{"compound": "SbPbS₂", "space_group": "P6₃/mmc", "method": "r2SCAN", "volume [Å^3/atom]": 27.4}
{"compound": "2H-WSSe", "space_group": "P63mc", "system": "+2% biaxial strain in the (0001) plane", "method": "r²SCAN+D3(BJ)", "volume [Å^3/atom]": 19.8}